The reaction [C8H17O3P]H* + HfCp(NMe2)3 → [C8H17O3P]Hf(C5H5)(NMe2)2* + HNMe2 (HfCp(NMe2)3 = (cyclopentadienyl)tris(dimethylamido)hafnium) at a full inhibitor layer of octylphosphonic acid (bound by OctPO3H2 → PC8H18O3* + ½ H2; 5.4 per nm²), less one molecule per cell, on Cu(111) (clean surface) (A = 1.48 nm², P = 10 Pa) was studied in transition-state theory on rev-vdW-DF2//r²SCAN+rVV10 (remark: not checked against measurements; a structure isn't fully relaxed; from a constrained structure, not a true saddle; the reference layer relaxed to a lower form; the top may be a constrained point on the way into the layer; with estimated vibrations), where its Ea(from adsorbed state, 250 °C) in the Arrhenius rate law equals 4.26 eV, its common logarithm of the forward reaction rate coefficient (per second, from the adsorbed state) at 250 °C equals -28.3 and its log10 of the fraction of impinging molecules that react at 250 °C equals -43.3. The reaction [C4H9S]* + MoO2Cl2 → Cl* + [C4H9S]MoO2Cl at a full inhibitor layer of butanethiol (bound by BuSH → C4H9S* + ½ H2; 6.1 per nm²), less one molecule per cell, on W(110) (clean surface) (A = 1.48 nm², P = 10 Pa) was studied in transition-state theory on r²SCAN+rVV10 (remark: not checked against measurements; from a constrained structure, not a true saddle; the adsorbed precursor is ionized, so this holds only at about one per cell; the reference layer relaxed to a lower form; the top may be a constrained point on the way into the layer; with estimated vibrations), where its log10 of the pre-exponential factor for the reaction from the adsorbed state in s⁻¹ at 400 °C equals 12.2 and its common logarithm of the forward reaction rate coefficient (per second, from the adsorbed state) at 400 °C equals 7.7. The reaction [C4H9S]* + GaMe3 → Me* + [C4H9S]GaMe2 (GaMe3 = trimethylgallium) at a full inhibitor layer of butanethiol (bound by BuSH → C4H9S* + ½ H2; 5.6 per nm²) on bare TiN(100) (1.78 nm² cell) was studied in optB88-vdW//r²SCAN+rVV10 (remark: not checked against measurements; from a constrained structure, not a true saddle; the products lie above the transition state; the reference layer relaxed to a lower form; the top may be a constrained point on the way into the layer), where its ΔETS (vs. separated reactants) equals 1.52 eV. Within r²SCAN+rVV10, tricarbonyl(trimethylenemethane)ruthenium adsorbed on a full inhibitor layer of (3-aminopropyl)triethoxysilane (bound by APTES → SiC9H22NO3* + ½ H2; 1.3 per nm²) on Ru(0001) (clean surface) (A = 1.57 nm² per cell) (remark: it binds more strongly between the inhibitors) is found to have a nearest-neighbor distance from the molecule's O to inhibitor H of 2.55 angstrom, a vertical distance of the precursor's Ru above the undisturbed layer's highest heavy atom of -0.2 angstrom and a net molecular charge in the adsorbed state (Bader partitioning) of -0.04 e. The reaction MoCl5 → MoCl4* + Cl* (opening one of the surface's Si-Si bonds) on Si(110) covered by a monolayer of hydrogen (one atom bound to each uppermost Si) (A = 1.25 nm², P = 10 Pa) was studied in transition-state theory on r²SCAN+rVV10 (remark: this method missed its lab check on sticking probabilities; a higher saddle may lie on the way; a spin crossing wasn't calculated; other bonds change too; the product can fall back, so it assumes a further step that takes 1 s; with estimated vibrations), where its log10 of the net rate per site in s⁻¹ at 150 °C, ignoring competing reactions equals -15.5, its log10 of the net rate per site in s⁻¹ at 250 °C, ignoring competing reactions equals -15.1, its log10 of the net rate per site in s⁻¹ at 350 °C, ignoring competing reactions equals -14.9 and its log10 of the net rate per site in s⁻¹ at 450 °C, ignoring competing reactions equals -14.7. Within rev-vdW-DF2//r²SCAN+rVV10, the reaction C6H6N* + H2O → aniline + OH* at a full inhibitor layer of aniline (bound by aniline → C6H6N* + H*; 4.5 per nm²) on clean (001) surface of C54-TiSi₂ (A = 1.57 nm² per cell) (remark: r2SCAN+rVV10 missed its lab check on layers' densities and losses; the slab has a lower form) is found to have a reaction energy before product desorption, relative to the separated reactants of -0.70 eV, an energy of the separated products relative to the separated reactants of 0.78 eV and a gaseous product desorption energy of 1.48 eV. The reaction Hf(NMe2)4 → Hf(NMe2)3* + NMe2* (Hf(NMe2)4 = tetrakis(dimethylamido)hafnium) at a full inhibitor layer of butanethiol (bound by BuSH → C4H9S* + H*; 4.4 per nm²), less one molecule per cell, on NiSi(010) without adsorbates, in the Pnma convention that takes b as the shortest axis (A = 1.13 nm² per cell) was studied in r²SCAN+rVV10 (remark: not checked against measurements; from a constrained structure, not a true saddle; the reference layer relaxed to a lower form; the slab has a lower form), where its ΔETS (vs. separated reactants) equals 3.04 eV and its change in transition-state energy on inhibition, inhibited minus uninhibited, most favourable site on each surface equals 5.67 eV. The reaction [C6H6N]* + HfCp(OMe)3 → OMe* + [C6H6N]Hf(C5H5)(OMe)2 (HfCp(OMe)3 = (cyclopentadienyl)trimethoxohafnium) at a full inhibitor layer of aniline (bound by aniline + OH* → C6H6N* + H2O; 4.2 per nm²) on a-HfO₂ with a surface OH coverage of 6.7 per nm² (A = 1.19 nm², P = 10 Pa) was studied in transition-state theory on rev-vdW-DF2//r²SCAN+rVV10 (remark: not checked against measurements; one patch of a glass that a learned potential made; with estimated vibrations), where its log10 of the net rate per site in s⁻¹ at 150 °C, ignoring competing reactions equals -22.4, its log10 of the net rate per site in s⁻¹ at 250 °C, ignoring competing reactions equals -19.5 and its log10 of the net rate per site in s⁻¹ at 350 °C, ignoring competing reactions equals -17.4. The reaction [C9H21NO3Si]H* + Ru(EtCp)2 → [C9H21NO3Si]Ru(EtCp)* + EtCpH (Ru(EtCp)2 = bis(ethylcyclopentadienyl)ruthenium) at a full inhibitor layer of (3-aminopropyl)triethoxysilane (bound by APTES → SiC9H22NO3* + H*; 1.7 per nm²) on amorphous Si₃N₄ surface with 4.3 NH₂ nm⁻² and 4.3 NH nm⁻² (A = 1.16 nm² per cell) was studied in r²SCAN+rVV10 (remark: a spectator ligand has slipped on or left its metal; an unconfirmed saddle; one patch of a glass that a learned potential made; the reference layer relaxed to a lower form; the slab has a lower form), where its interatomic distance between the reacting hydrogen and carbon atoms at the transition state equals 1.48 angstrom, its interatomic distance between the reacting ruthenium and nitrogen atoms at the transition state equals 2.13 angstrom, its interatomic distance between the reacting nitrogen and hydrogen atoms at the transition state equals 2.19 angstrom, its shortest of the 5 reacting Ru–C distances at the transition state equals 2.11 angstrom and its TS Ru–C distance (reacting, longest of 5) equals 2.20 angstrom. The reaction N-H* + RuCp2 → N-Ru(C5H5)* + CpH (RuCp2 = bis(cyclopentadienyl)ruthenium) on α-cristobalite SiO2(101) with 4.9 NH2 per nm² (1.63 nm² cell) was studied in r²SCAN+rVV10 (remark: the slab has a lower form; the surface is metastable, as it has a lower form), where its zero-point vibrational energy (ZPVE) correction to the transition-state energy vs separated reactants equals -0.11 eV. Within r²SCAN+rVV10, dichlorobis(cyclopentadienyl)hafnium adsorbed on pristine cubic TaN(100), distorted (A = 1.54 nm² per cell) (remark: a structure isn't fully relaxed; its electronic state is in doubt; the ideal slab's distortion is peculiar to this cell) is found to have a μ_cell(after adsorption) − μ_cell(before adsorption), positive for the positive end outward of 0.52 e Å, an adsorbate-induced work function shift of -0.67 eV, a ZPVE contribution to the adsorption energy of 0.01 eV and an entropy change on adsorption (harmonic approximation, 250 °C, 1 bar) of -206 J/(mol K). Within optB88-vdW//r²SCAN+rVV10, the reaction MoO2Cl2 → MoO2Cl* + Cl* at a full inhibitor layer of butyltrihydroxysilane (bound by Si(nBu)(OH)3 → SiC4H11O3* + ½ H2; 5.2 per nm²) on Mo(110) (clean surface) (A = 1.54 nm² per cell) (remark: not checked against measurements; includes a rearrangement of the surface; the inhibitors move aside, over an unknown barrier; the reference layer relaxed to a lower form) is found to have a reaction energy before product desorption, relative to the separated reactants of 0.64 eV. Within transition-state theory on optB88-vdW//r²SCAN+rVV10, the reaction SiCl4 → SiCl3* + Cl* (opening one of the surface's Si-Ge bonds) on Cl-terminated Si₀.₅Ge₀.₅(100)-(2×1) (one Cl per dimer atom) (A = 1.22 nm², P = 10 Pa) (remark: r2SCAN+rVV10 missed its lab check on sticking probabilities; one random arrangement of the alloy) is found to have an Ea(from adsorbed state, 250 °C) in the Arrhenius rate law of 2.79 eV, a common logarithm of the forward reaction rate coefficient (per second, from the adsorbed state) at 250 °C of -14.7, a decadic logarithm of the reverse reaction rate constant, k in s⁻¹, at 250 °C of 0.9 and a log10 of the site-normalised forward rate (s⁻¹) at 250 °C, reverse step neglected of -23.4. The reaction MoOF3* + H2 → MoHF3(OH)* on a-WO₃ (4.1 OH nm⁻²), modelling the native oxide of tungsten, bearing the surface product of O-H* + MoOF₄ → O-MoOF₃* + HF (A = 1.46 nm², P = 10 Pa) was studied in transition-state theory on optB88-vdW//r²SCAN+rVV10 (remark: not checked against measurements; from a constrained structure, not a true saddle; one patch of a glass that a learned potential made; the precursor's own reaction is doubtful; with estimated vibrations), where its common logarithm of the forward reaction rate coefficient (per second, from the adsorbed state) at 250 °C equals -9.7. The reaction [C6H5N]H* + Hf(NMe2)4 → [C6H5N]Hf(NMe2)3* + HNMe2 (Hf(NMe2)4 = tetrakis(dimethylamido)hafnium) at a full inhibitor layer of aniline (bound by aniline → C6H6N* + H*; 3.6 per nm²) on clean CoSi₂(111) surface with Si-Co-Si trilayer termination (A = 1.10 nm², P = 10 Pa) was studied in transition-state theory on rev-vdW-DF2//r²SCAN+rVV10 (remark: not checked against measurements; from a constrained structure, not a true saddle; the final products' energy is unknown; with estimated vibrations), where its log10 of the net rate per site in s⁻¹ at 150 °C, ignoring competing reactions equals -68.4, its log10 of the net rate per site in s⁻¹ at 250 °C, ignoring competing reactions equals -56.9 and its log10 of the net rate per site in s⁻¹ at 350 °C, ignoring competing reactions equals -49.0. Within optB88-vdW//r²SCAN+rVV10, the reaction C11H19O2* + H2 → Hthd + H* at a full inhibitor layer of 2,2,6,6-tetramethyl-3,5-heptanedione (enol) (bound by Hthd + OH* → C11H19O2* + H2O; 1.8 per nm²) on a-Al₂O₃ with a surface OH coverage of 7.2 per nm² (A = 1.11 nm² per cell) (remark: r2SCAN+rVV10 missed its lab check on layers' densities and losses; a higher saddle may lie on the way; crowded by its periodic images; one patch of a glass that a learned potential made; the slab has a lower form) is found to have a barrier height measured from the adsorbed state of 2.01 eV and a ΔETS (vs. separated reactants) of 1.86 eV. MoO2Cl2 adsorbed on a full inhibitor layer of aniline (bound by aniline + OH* → C6H6N* + H2O; 4.9 per nm²), less one molecule per cell, on hydroxylated (0001) surface of wurtzite ZnO with 5.6 bridging OH groups per nm² (A = 1.44 nm², P = 10 Pa) was studied in transition-state theory on optB88-vdW//r²SCAN+rVV10 (remark: not checked against measurements; the polar slab has an unscreened field; with estimated vibrations), where its log10 of the equilibrium site occupancy (fraction of sites) by the intact molecule at 400 °C, neglecting reactions equals -10.8.